Calculated properties

B2GP-PLYP-D3(BJ)//ωB97X-D3(BJ) predicts that gaseous MnCl(CO)3 (name: tricarbonylchloromanganese) (remark: not checked against measurements; the double hybrid and the other functionals disagree; spin-contaminated) has an anion VDE of 1.59 eV.
ωB97M-V//ωB97X-D3(BJ) predicts that gaseous Si2HCl5 (name: pentachlorodisilane) (remark: not checked against measurements) has an anion VDE of 2.47 eV.
CCSD(T)//ωB97X-D3(BJ) gives gaseous PtOCl (name: chlorooxoplatinum) (remark: not checked against measurements) an anion VDE of 3.90 eV.
B2GP-PLYP-D3(BJ)//ωB97X-D3(BJ) predicts that gaseous Zr(NMe2)2 (name: bis(dimethylamido)zirconium) (remark: not checked against measurements; spin-contaminated) has an anion VDE of 0.43 eV.
B2GP-PLYP-D3(BJ)//ωB97X-D3(BJ) predicts that gaseous HfH2F (name: fluorodihydridohafnium) (remark: not checked against measurements) has an anion VDE of 0.76 eV.
B2GP-PLYP-D3(BJ)//ωB97X-D3(BJ) gives gaseous RhCp(PF3) (name: (cyclopentadienyl)(trifluorophosphine)rhodium) (remark: not checked against measurements) an anion VDE of 2.54 eV.
CCSD(T)//ωB97X-D3(BJ) predicts that gaseous IrCl2Br2 (name: dibromodichloroiridium) (remark: not checked against measurements) has an anion VDE of 4.65 eV.
B2GP-PLYP-D3(BJ)//ωB97X-D3(BJ) predicts that gaseous PGMEA (name: 1-methoxy-2-propyl acetate) (remark: not checked against measurements; not a one-electron transition, so may not be a spectrum's first strong band; the ion is at best metastable) has a VDE of the anion (dissociated into weakly bound fragments) of 4.13 eV.
ωB97M-V//ωB97X-D3(BJ) gives gaseous Zr(SH) (name: (sulfanyl)zirconium) (remark: not checked against measurements; spin-contaminated) a VDE of the rearranged anion of 1.58 eV.
ωB97M-V//ωB97X-D3(BJ) gives gaseous SeCl(NEtMe) (name: chloro(ethylmethylamido)selenium) (remark: not checked against measurements; spin-contaminated) a VDE of the anion (dissociated into weakly bound fragments) of 4.19 eV.
B2GP-PLYP-D3(BJ)//ωB97X-D3(BJ) predicts that gaseous IrO2H2 (name: dihydridodioxoiridium) (remark: not checked against measurements; a ground state's spin is unsure; spin-contaminated) has an anion VDE of 3.07 eV.
ωB97M-V//ωB97X-D3(BJ) predicts that gaseous PtOBr (name: bromooxoplatinum) (remark: not checked against measurements) has an anion VDE of 3.70 eV.
PBE0-D3(BJ)//ωB97X-D3(BJ) gives gaseous GeMe3(NCO) (name: (isocyanato)trimethylgermane) (remark: not checked against measurements; the ion is at best metastable) an anion VDE of 1.11 eV.
B2GP-PLYP-D3(BJ)//ωB97X-D3(BJ) predicts that gaseous Mo(PF3)2 (name: bis(trifluorophosphine)molybdenum) (remark: not checked against measurements) has an anion VDE of 2.12 eV.
CCSD(T)//ωB97X-D3(BJ) predicts that gaseous OsO2 (name: osmium dioxide) (remark: not checked against measurements; not a one-electron transition, so may not be a spectrum's first strong band) has an anion VDE of 2.95 eV.
PBE0-D3(BJ)//ωB97X-D3(BJ) predicts that gaseous MoOCl(NMe2) (name: chloro(dimethylamido)oxomolybdenum) (remark: not checked against measurements) has an anion VDE of 1.37 eV.
ωB97M-V//ωB97X-D3(BJ) gives gaseous InMe3(NMe3) (name: trimethyl(trimethylamine)indium) (remark: not checked against measurements; the ion is at best metastable) a VDE of the anion (dissociated into weakly bound fragments) of 1.07 eV.
B2GP-PLYP-D3(BJ)//ωB97X-D3(BJ) predicts that gaseous ZrEt (name: ethylzirconium) (remark: not checked against measurements; spin-contaminated) has an anion VDE of 0.63 eV.
B2GP-PLYP-D3(BJ)//ωB97X-D3(BJ) predicts that gaseous HfF4(NMe3) (name: tetrafluoro(trimethylamine)hafnium) (remark: not checked against measurements; the ion is at best metastable) has an anion VDE of 1.38 eV.
r2SCAN-D4//ωB97X-D3(BJ) predicts that gaseous CH2FI (name: fluoroiodomethane) (remark: not checked against measurements; not a one-electron transition, so may not be a spectrum's first strong band) has a VDE of the anion (dissociated into weakly bound fragments) of 3.08 eV.
r2SCAN-D4//ωB97X-D3(BJ) gives gaseous AuF2 (name: gold difluoride) (remark: not checked against measurements; an electronic state is unsure) an anion VDE of 4.15 eV.
ωB97M-V//ωB97X-D3(BJ) predicts that gaseous tBu-dad (name: 1,4-di-tert-butyl-1,4-diazabutadiene) (remark: not checked against measurements) has an anion VDE of 0.59 eV.
ωB97M-V//ωB97X-D3(BJ) gives gaseous InO(OH) (name: hydroxooxoindium) (remark: not checked against measurements; spin-contaminated) an anion VDE of 2.74 eV.
B2GP-PLYP-D3(BJ)//ωB97X-D3(BJ) predicts that gaseous (CH2SiCl2)2 (name: 1,1,3,3-tetrachloro-1,3-disilacyclobutane) (remark: not checked against measurements) has an anion VDE of 2.75 eV.
CCSD(T)//ωB97X-D3(BJ) predicts that gaseous ZnMeI (name: iodo(methyl)zinc) (remark: not checked against measurements; probably a little low, as the bonds to iodine come out too short) has an anion VDE of 1.39 eV.
B2GP-PLYP-D3(BJ)//ωB97X-D3(BJ) gives gaseous ReH4 (name: rhenium tetrahydride) (remark: not checked against measurements; spin-contaminated) an anion VDE of 3.09 eV.
r2SCAN-D4//ωB97X-D3(BJ) gives gaseous ZrCl2I (name: dichloroiodozirconium) (remark: not checked against measurements; a ground state's spin is unsure; probably a little low, as the bonds to iodine come out too short) an anion VDE of 1.73 eV.
PBE0-D3(BJ)//ωB97X-D3(BJ) gives gaseous P(NH2) (name: amidophosphorus) (remark: not checked against measurements) an anion VDE of 0.56 eV.
ωB97M-V//ωB97X-D3(BJ) gives gaseous HfF4(NHMe2) (name: (dimethylamine)tetrafluorohafnium) (remark: not checked against measurements; the ion is at best metastable) an anion VDE of 0.81 eV.
r2SCAN-D4//ωB97X-D3(BJ) predicts that gaseous Ta(SH)3 (name: tris(sulfanyl)tantalum) (remark: not checked against measurements) has a VDE of the rearranged anion of 2.06 eV.
ωB97M-V//ωB97X-D3(BJ) gives gaseous WF(NH2) (name: amidofluorotungsten) (remark: not checked against measurements) an anion VDE of 1.31 eV.
r2SCAN-D4//ωB97X-D3(BJ) predicts that gaseous RhF2(NH2) (name: amidodifluororhodium) (remark: not checked against measurements) has an anion VDE of 2.76 eV.